Simulation summary

With DFT-PBE, we obtain for Ta3NbSe10 (Pmm2) a formation energy of -0.38 eV per atom.